crystal & space group & case & theory & remark & defect formation energy of the +1 charge state for E$_F$ at the valence band edge [eV] & defect formation energy E^f for a mid-gap Fermi level [eV] \\
\hline
wurtzite CdS & P63mc & interstitial Ag, in the growth that favours it most, with chemical potentials relative to the elements of 0 eV for Ag & r²SCAN+rVV10 with HSE06 band edges & a lower state may be missing; not checked against measurements & -0.36 & 0.76 \\